Relaxed structures from a DFT study of B on N's site next to Mg on B's site in BN (P63/mmc); at the measured lattice

They can include metastable forms, forms that only their symmetry keeps from distorting, and reference structures, such as a clean host or a free molecule. Many lattices were held, and may come from another functional. Learned potentials proposed many of the starting structures, and made any amorphous part.

A supercell with the defect (84 B, 1 Mg and 83 N atoms, charge +1), relaxed in r2SCAN:
168
Lattice="-8.764 6.5056 -6.661 -8.764 6.5056 6.661 8.764 6.5056 -6.661" pbc="T T T"
B -1.293 12.265 -12.037
N -0.016 11.569 -11.823
N -1.256 13.718 -11.82
Mg -0.481 12.73 -9.937
B -2.446 11.567 -8.768
N -2.457 10.139 -8.491
N -3.684 12.28 -8.488
B -6.219 9.39 -8.386
B -3.712 9.401 -8.422
N -4.966 10.114 -8.44
B -4.951 11.558 -8.423
N -6.207 12.279 -8.351
B 3.761 9.42 -8.281
B -6.204 13.723 -8.313
N -6.207 16.609 -8.284
B -1.236 9.433 -8.216
N 2.5 10.153 -8.222
B -3.687 13.694 -8.224
N -4.943 14.432 -8.243
B -4.952 15.875 -8.232
B 1.223 9.471 -8.122
N -0.044 10.233 -7.978
N -2.407 14.341 -7.98
B -0.094 11.745 -7.87
B -1.123 13.556 -7.852
B -7.493 5.774 -5.171
B 4.988 5.779 -5.199
B -8.762 7.972 -5.175
N -6.264 5.057 -5.083
N 3.749 5.057 -5.101
N -7.524 7.222 -5.081
N 5.001 7.223 -5.119
B 6.233 7.956 -5.114
N -8.769 9.396 -5.098
N -10.024 15.897 -5.131
B -8.773 16.599 -5.12
N -3.762 5.061 -4.976
N -1.257 5.061 -4.953
N 1.248 5.059 -4.988
B -5.005 5.784 -5.024
B -2.507 5.785 -4.964
B -0.005 5.784 -4.964
B 2.496 5.782 -5.025
N -5.014 7.229 -5.015
N -2.509 7.229 -4.971
N -0.004 7.228 -4.955
N 2.499 7.226 -4.998
B 3.745 7.95 -5.025
B -6.251 7.958 -5.037
B -3.755 7.955 -4.992
B -1.255 7.953 -4.954
B 1.246 7.951 -4.956
N -6.264 9.395 -5.028
N -3.759 9.398 -4.992
N 3.752 9.393 -4.975
B -10.026 10.121 -5.05
B -7.511 10.124 -5.045
B -5.006 10.123 -5.005
B -2.504 10.123 -4.962
N -10.022 11.56 -5.007
N -7.516 11.562 -5.007
N -5.012 11.565 -4.991
N -2.506 11.567 -4.954
B -8.769 12.284 -5.005
B -6.262 12.287 -4.99
B -3.758 12.289 -4.961
N -8.771 13.73 -5.007
N -6.267 13.732 -4.977
B -10.024 14.447 -5.048
B -7.518 14.448 -5.005
B -5.013 14.454 -4.959
N -7.522 15.901 -5.038
N -5.016 15.902 -4.971
B -6.263 16.616 -5.034
N -1.256 9.397 -4.937
N 1.249 9.396 -4.928
B -0.004 10.119 -4.916
B 2.498 10.118 -4.94
N -0.002 11.564 -4.885
B -1.254 12.29 -4.92
N -3.763 13.734 -4.935
N -1.257 13.738 -4.888
B -2.51 14.458 -4.916
B -2.483 2.904 -1.675
B 0.033 2.894 -1.69
N -3.742 3.628 -1.659
N -1.224 3.619 -1.677
N 1.29 3.61 -1.699
B -3.736 5.072 -1.671
B -1.22 5.065 -1.678
B 1.296 5.057 -1.689
N -4.999 5.798 -1.678
N -2.478 5.79 -1.678
N 0.04 5.781 -1.676
B -4.965 7.243 -1.682
B -2.466 7.236 -1.692
B 0.045 7.227 -1.678
N 1.302 7.944 -1.662
N -6.209 7.977 -1.66
N -3.718 7.964 -1.701
N -1.211 7.954 -1.69
B -6.223 9.422 -1.679
B -3.724 9.413 -1.712
B -1.214 9.4 -1.701
B 1.3 9.389 -1.657
N -7.488 10.12 -1.667
N -4.978 10.144 -1.706
N -2.469 10.13 -1.717
N 0.042 10.118 -1.677
B -4.988 11.593 -1.697
B -2.478 11.576 -1.711
B 0.039 11.563 -1.689
N -6.247 12.317 -1.659
N -3.732 12.308 -1.707
N -1.219 12.294 -1.685
B -13.725 13.721 -1.673
B -1.224 13.742 -1.695
B -3.74 13.754 -1.68
N -14.982 14.447 -1.694
N -12.479 14.457 -1.678
N -2.48 14.468 -1.677
B -6.258 5.079 -1.632
N -7.531 5.823 -1.625
B -7.437 7.263 -1.59
N -8.727 7.908 -1.609
B -8.735 9.384 -1.614
B -12.465 11.531 -1.596
B -14.975 11.55 -1.646
B -9.982 11.553 -1.576
B -7.491 11.578 -1.64
N -13.72 12.267 -1.639
N -11.228 12.278 -1.598
N -8.74 12.297 -1.597
B -11.23 13.735 -1.622
B -8.748 13.754 -1.555
B -6.259 13.773 -1.616
N -9.991 14.48 -1.563
N -4.998 14.481 -1.637
B -11.2 9.318 -1.453
N -12.451 10.069 -1.538
N -9.976 10.091 -1.538
N -7.515 14.512 -1.542
N -2.525 11.553 1.309
B -2.518 10.104 1.456
N -2.509 2.883 1.622
N -2.51 7.224 1.639
B -3.763 7.946 1.624
N -6.265 9.396 1.644
N -3.763 9.392 1.553
B -5.017 10.116 1.58
B -3.766 3.612 1.668
N -6.264 5.058 1.723
N -3.761 5.055 1.682
B -7.517 5.782 1.747
B -5.013 5.78 1.695
B -2.511 5.778 1.663
N -7.517 7.228 1.716
N -5.013 7.226 1.669
B -8.769 7.952 1.741
B -6.265 7.95 1.677
N -11.275 9.399 1.734
N -8.769 9.398 1.713
B -12.525 10.12 1.703
B -10.021 10.121 1.722
B -7.518 10.12 1.677
N -7.469 5.775 4.996
B -7.472 7.223 4.973
N -8.729 7.951 4.979
